r2SCAN molecular dynamics gives the recoil ejection of Hf from the surface of hydroxylated monoclinic HfO2(-111), with 2.3 terminal OH and 2.3 bridging OH per nm², then modified (OH replaced by F: 4.6 per nm²) (kick along the outward normal to the Hf atom, which has 5 Hf-O and 2 Hf-F bonds to the surface and lies 1.19 Å below the highest atom, 1.31 nm² cell at 0 K, one trajectory after a recoil of 22.85 eV, the departing fragment being the kicked atoms with any ligands that hung on them, less any that have broken away) a kinetic energy of the departing fragment along the normal (at 134.2 fs) of 1.36 eV, a kinetic energy of the departing fragment along the normal (at 172.46 fs) of 2.27 eV, a kinetic energy of the departing fragment along the normal (at 203.73 fs) of 1.76 eV and a kinetic energy of the departing fragment along the normal (at 240.24 fs) of 0.83 eV.